First-principles data

Crystal  Symmetry  Case  Method  Result
WMo₂ReS₈  Pmm2, #25  +0.75% uniaxial strain along [001]  PBE+D3(BJ)  cell parameter a 3.133 Å; b lattice parameter 12.06 Å; lattice constant c 5.498 Å; density 6.545 g/cc; average nearest-neighbour interatomic distance 2.395 Å; shortest center-to-vertex distance in the W coordination polyhedron 2.403 Å
InGa₃Al₂N₆  P4̄m2, #115  +1.5% biaxial strain in the (001) plane  PBE  cell parameter a 3.285 Å; lattice constant c 13.53 Å; density 5.253 g/cc; average nearest-neighbour interatomic distance 1.969 Å; shortest center-to-vertex distance in the Ga coordination polyhedron 1.978 Å; distance from Ga to its farthest first-shell neighbor 1.991 Å